| Compound | System | Method | Remark | Result |
|---|---|---|---|---|
| an O vacancy near the interface of monoclinic HfO2(001) on amorphous SiO2 | 0.6 Å into the amorphous SiO2 from interface 1, at a site bonded to 1 Hf + 1 Si | TASK | one site in one model; the same calculation in HSE06 missed its lab check | effective correlation energy U_eff at charge state +1 -1.64 eV; effective correlation energy U_eff at charge state 0 2.07 eV; effective correlation energy U_eff at charge state -1 0.90 eV |
| gas-phase reaction SbH2(iPr) → SbH3 + propene | - | PBE0-D3(BJ) | not checked against measurements | ΔH_298K for the reaction 99.5 kJ/mol; reaction entropy at 298 K and 1 bar 148 J/(mol K) |